Simulation summary

rhombohedral yttrium nickel aluminum silicide Y₂NiAl₆Si₄ (R-3m)
functional: r2SCAN
shear elastic modulus: 58.5 GPa
E-modulus: 145 GPa
Poisson ratio: 0.24
density: 3.46 g/cm^3
bulk modulus: 90.7 GPa
universal anisotropy index (5G_V/GR + KV/KR − 6): 0.17